r²SCAN+rVV10 run on orthorhombic Cs₃SbSe₄ in Pnma, #62 finished: DOS effective mass m_d* of the conduction band = 0.71 mₑ, N_C (300 K) = 1.5e+19 per cm³, ΔE to next CB = 0.18 eV, hole effective mass = 8.3 mₑ, valence-band density-of-states effective mass = 5.7 mₑ, effective density of states for holes at T = 300 K = 3.4e+20 per cm³
r²SCAN+rVV10 run on monoclinic AgBi₂SbTe₄ in P2/m, #10 finished: ħω_p = 6.19 eV, root-mean-square Fermi velocity = 10.0 ×10⁵ m/s, interconnect figure of merit ρλ = 14.0 ×10⁻¹⁶ Ω m², minimum plasma frequency = 6.01 eV, maximum plasma energy ħω_p = 6.50 eV, figure of merit ρλ along the optimal transport axis = 13.0 ×10⁻¹⁶ Ω m²